Formula	Case	Functional	Remark	Result
α-quartz SiO2(0001) with 9.7 geminal silanols per nm²	C atom (in C12H33HfN4; bonded to 3 H and N; 1.6 Å above the adsorbate-free surface's top heavy atom; one of 2 alike) of reacted Hf(NEtMe)4 (turned into C12H33HfN4 (with H from the slab, on O)), coverage 0.70 per nm²	r2SCAN+rVV10	other products may be lower	minimum bond distance r_min(C–H) 1.09 Å; distance from C to its farthest bonded H neighbor 1.10 Å; d(C–N) 1.45 Å
(110) surface of molybdenum with a 2×1 superstructure of oxygen in threefold hollows at half-monolayer coverage	C atom (in C3H9Si; bonded to 3 H and Si; one of 3 alike) of reacted SiMe3(OEt) (split into C3H9Si (on O) and C2H5O (on Mo)), at a coverage of 0.89/nm²	r2SCAN+rVV10	other products may be lower	minimum bond distance r_min(C–H) 1.09 Å; distance from C to its farthest bonded H neighbor 1.10 Å; d(C–Si) 1.86 Å; z coordinate relative to the highest non-hydrogen atom of the slab without adsorbate 2.3 Å
0.25 ML O(hcp)/Ru(0001)-(2×2)	C atom (in C2H6Al; bonded to 3 H and Al, and to Ru of the surface) of reacted AlMe3 (split into C2H6Al (on O and Ru) and CH3 (on Ru)), at a coverage of 0.99/nm²	r2SCAN+rVV10	other products may be lower	minimum bond distance r_min(C–H) 1.10 Å; distance from C to its farthest bonded H neighbor 1.11 Å; d(C–Al) 1.99 Å; carbon–ruthenium bond distance to the surface 2.52 Å; z coordinate relative to the highest non-hydrogen atom of the slab without adsorbate 1.4 Å